Computed values

Formula, Space group, Case, Theory, Remark, Result
In5Cl3I2, C2/m, "(100) surface, 6.3 Å film", HSE03, -, IP 5.13 eV
Al2SbBi, -, "(110) slab, around 9 angstroms thick, outermost bismuth swapped out for arsenic", HLE17, -, electron affinity χ 4.67 eV
Ba2YS3, -, "(10-10) slab, around 14 Å in thickness, indices relative to the ordered structure's axes, outermost Ba exchanged for Sr", BLYP, -, vacuum work function 1.98 eV
ZrTe, P-6m2, "substitutional vanadium on the Zr site, 1 in every 18 substituted", rMS-RPBEl, -, electronic DOS in a window of about ±0.4 eV centered on the Fermi energy 0.334 states/eV per atom; spin polarization near EF 20.20 %; total magnetic moment per cell 1.422 Bohr magnetons; highest spin moment of any atom 2.250 Bohr magnetons
Sc4BiAs2, P2_1/m, "point defect Va_Sc^{0} (3-fold site), 28-site supercell", r2SCAN meta-GGA, -, electronic DOS in a window of about ±0.4 eV centered on the Fermi energy 0.531 states/eV per atom
In3AlAs4, Amm2, "point defect Pb_In (site 1 of 2), 1 in every 12 substituted", r2SCAN meta-GGA, -, ΔE_sub 1.38 eV
MoRh7, Fm-3m, "point defect Mo_Rh^{0} (next to 2 Mo and 10 Rh), 32-site supercell", r2SCAN meta-GGA, -, mean radial displacement of the defect's first coordination shell (positive outward) -0.005 Å; largest atomic shift in the host crystal 0.019 Å
Pb4SnSeTe4, R-3m, "(11-20)-oriented surface, 4.5-Å-thick slab", SOGGA, doubtful: it includes the strain energy of another functional's geometry, surface energy 0.28 J m-2
Hf3Ta2Ga3, P6_3/mcm, "point defect Ge_Ga, 1 in every 12 substituted", HSE06 hybrid DFT, -, ΔE_sub -0.82 eV
Y3Co2Zn, P4/mmm, "(110)-oriented surface, 4.7-Å-thick slab", r2SCAN meta-GGA, doubtful: it includes the strain energy of another functional's geometry, surface energy 1.22 J m-2
YSc4AlN6, C2/m, -, GGA-PBEsol, -, bulk modulus 202 GPa
Ti3MoPt, Cmcm, "(001)-oriented surface, 8.8-Å-thick slab", GGA-PBEsol, -, electronic DOS in a window of about ±0.2 eV centered on the Fermi energy 0.797 states/eV per atom